Simulation summary

ZrPtSe2Te2 [P3m1], neutral Se vacancy (site 3 of 4), 36-atom cell, from the pure elements / HSE (remark: doubtful: it includes the strain energy of another functional's geometry) / energy of formation 3.35 eV
AlPt$_{5}$Si [P4/mmm], neutral vacant Pt site (VPt) (12-fold site), 28-atom simulation cell / GGA-PBEsol / electronic density of states near the Fermi level (within about 0.4 eV) 0.404 states/eV per atom
Si$_{2}$CGe [Pmm2], neutral vacant Si site (VSi) (site 5 of 6), 48-atom simulation cell / HSE / electronic density of states near the Fermi level (within about 0.4 eV) 0.079 states/eV per atom
Mo$_{3}$Ta$_{2}$S$_{10}$, neutral S antisite on the Mo site (SMo) (site 3 of 3) in a sheet, 30-atom cell, chemical potentials of the pure elements / GGA-PBEsol (remark: doubtful: it relaxed to a cell whose proportions differ from the given one's by over 8%) / energy of formation 5.12 eV
Ti$_{5}$NbSi$_{6}$ [Immm], neutral vacant Si site (VSi) (site 1 of 3), 24-atom simulation cell / r²SCAN / average outward movement of the atoms coordinating the defect site -0.008 Å / largest host-atom relaxation distance 0.060 Å
potassium sulfhydrate [Pmc2$_{1}$], P-for-S substitution (PS) (site 2 of 2), site fraction 1/8 / optB88-vdW / net spin magnetization integrated over the cell 1 μ_B
Ir$_{5}$Sc$_{6}$Mg [Immm] / r²SCAN+SOC (remark: doubtful: it includes the strain energy of another functional's geometry) / E$_{f}$ -0.97 eV/atom
Y2Sc4Ge3O2 [I4/mmm] / r²SCAN / unit-cell edge length a 4.258 Å / cell length c 22.88 Å
GaAg$_{2}$Ca(10$\bar{1}$0) surface [R$\bar{3}$m], d$_{slab}$ = 7.8 Å / r²SCAN+D3(BJ) / electronic density of states near the Fermi level (within about 0.2 eV) 0.539 states/eV per atom
2H β-gallium monoselenide, vanadium-for-Ga substitution, site fraction 1/16 / rVV10 / ΔE$_{sub}$ 1.25 eV
antifluorite magnesium methanide / TASK / calculated energy gap 1.35 eV
Cr$_{2}$Ti$_{4}$C$_{3}$N$_{3}$ [P3m1], neutral Ti antisite on the Cr site (TiCr) (next to 3 C and 3 N), 48-atom cell, chemical potentials of the pure elements / HSE (remark: doubtful: it includes the strain energy of another functional's geometry) / energy of formation -2.27 eV
ordered Zr$_{0.5}$Ti$_{0.5}$Zn$_{2}$ [F$\bar{4}$3m], Ni-for-Zn substitution (NiZn), site fraction 1/16 / r²SCAN / unit-cell edge length a 7.194 Å / average distance from the dopant site to its 6 nearest neighbors 2.503 Å / relative variation of the volume per atom -1.093 %
beta-dibarium titanate, Si-for-Ti substitution (SiTi), site fraction 1/4 / r²SCAN / ΔE$_{sub}$ 0.37 eV
wurtzite magnesium selenide [P6$_{3}$mc], Ge-for-Se substitution (GeSe), site fraction 1/24 / PET-OMat-S (machine-learned potential) / ΔE$_{sub}$ 4.53 eV
AlGa$_{2}$In$_{3}$N$_{3}$As$_{3}$ [Cm] / HSE / calculated energy gap 0.00 eV
MoW$_{4}$Nb [P3m1] / MS-B86bl / electronic density of states near the Fermi level (within about 0.2 eV) 0.388 states/eV per atom
Mn$_{2}$MgO$_{8}$ [P$\bar{3}$m1], two-dimensional structure, 3-layer-thick film / mTASK / electron affinity 6.51 eV
Cu$_{8}$AuNi$_{2}$, slab model of the (001) surface, ~11 Å thick, indexed on the ordered crystal's axes, outermost Cu replaced by Pt / HSE03 / calculated energy gap 0.00 eV
AgTi$_{3}$Te$_{6}$(11$\bar{2}$0) surface [R$\bar{3}$], d$_{slab}$ = 9.8 Å / HSEsol / calculated energy gap 0.00 eV
SnAl$_{2}$Sr$_{2}$BaO$_{9}$ [P$\bar{3}$m1] / GGA-PBEsol / E$_{f}$ -2.57 eV/atom
Ag2BrCl3 [Pm] / PET-OMat-S (machine-learned potential) (remark: doubtful: it includes the strain energy of another functional's geometry) / E$_{f}$ -0.48 eV/atom
Ga$_{3}$ZnY$_{4}$(100) surface [Imm2], d$_{slab}$ = 7.9 Å / HSE (remark: doubtful: it includes the strain energy of another functional's geometry) / surface energy σ 1.24 J/m2
In2CrAlO6 [R3], Si substituting for Al, 1 in 4 / GGA-PBEsol / ΔE$_{sub}$ 2.14 eV
MoZr$_{2}$HfC$_{4}$ [R3m], neutral vacant Hf site (VHf), 32-atom simulation cell / r²SCAN-L / electronic density of states near the Fermi level (within about 0.4 eV) 0.368 states/eV per atom
B2 RhAl [Pm-3m], Bi substituting for Al, 1 in 16 / WC (remark: doubtful: it includes the strain energy of another functional's geometry) / ΔE$_{sub}$ 4.90 eV
FeIr4Rh3 [C2/m], (010) surface, 6.7 Å film / optB88-vdW / electronic density of states near the Fermi level (within about 0.2 eV) 1.449 states/eV per atom / electron spin polarization in an energy window around E$_{F}$ 2.35 % / maximum atom-resolved spin moment 3.024 μ_B
ordered In$_{0.6}$Ga$_{0.4}$As$_{0.8}$Sb$_{0.2}$(010) surface [Cm], d$_{slab}$ = 6.4 Å / DFT-LDA / electron affinity 4.68 eV
TiPdP [Pnma], (001) surface, 10.9 Å film / HSE12s / E$_{vac}$ − E$_{F}$ 3.75 eV
ordered Rb$_{0.5}$K$_{0.5}$CdP [P$\bar{3}$m1] / r²SCAN / atomic volume 28.9 Å³/atom
V$_{2}$WTaS$_{8}$ [Pmm2], Fe-for-vanadium substitution (Fe$_{\mathrm{V}}$) (site 1 of 2), site fraction 1/4 / rVV10 / electronic density of states near the Fermi level (within about 0.4 eV) 0.384 states/eV per atom / electron spin polarization in an energy window around E$_{F}$ 0.44 % / net spin magnetization integrated over the cell 0.940 μ_B / maximum atom-resolved spin moment 0.557 μ_B
yttrium disulfide(010) surface [C2/m], d$_{slab}$ = 6.4 Å / PET-OMat-S (machine-learned potential) / surface energy σ 0.70 J/m2